{"compound": "bare (001) face of TiSi2 in the C54 structure versus a-SiO2 with an areal OH density of 4.1 nm⁻²", "system": "initial uptake of MoCl5 after the inhibitor (dimethylamino)trimethylsilane (100 Pa; a full layer wherever it stays), precursor partial pressure 10 Pa", "method": "transition-state theory on optB88-vdW//r2SCAN+rVV10 (no better than guessing on published processes)", "remark": "r2SCAN+rVV10 missed its lab check on sticking probabilities; first steps on ideal surfaces, not a film's selectivity; one patch of a glass that a learned potential made; the slab has a lower form; this approach missed its lab check on selectivity", "orders of magnitude in uptake-rate ratio, TiSi2(001) over SiO2, at 250 °C": 13.7}